DFT results

| Formula | Space group | Case | Method | d_min(F–In), q = -1 [Å] | Displacement of F from the lattice site in charge state -1 [Å] |
|---|---|---|---|---|---|
| γ-indium monoselenide | R3m | F-for-Se substitution, 3a site, CN = 3 (In), d_avg = 2.65 Å | r²SCAN+rVV10 | 2.11 | 0.91 |